Simulation summary

VNaI3 (P63/mmc) was studied in GGA-PBEsol (remark: not the ground state), where its ΔEf equals -0.8 eV atom⁻¹.
Within LDA, Ni2ZrSi2 (I4/mmm) is found to have a ΔEf of -0.9 eV atom⁻¹.
Within LDA, InAl3P3As (Pmm2) (at 1.5 GPa) is found to have a computed band gap of 1.3 eV.
Within GGA-PBEsol, B1 lead sulphide (remark: doubtful: the gap is so narrow that the bands may be inverted) is found to have a conduction-band effective mass of 0.11 m_0. As measured, PbS (Fm-3m) has an electron mass of 0.16 m_e (300 K, n-type, 1-17e17 cm-3, apparent Faraday mass assuming spherical energy surfaces, Faraday rotation).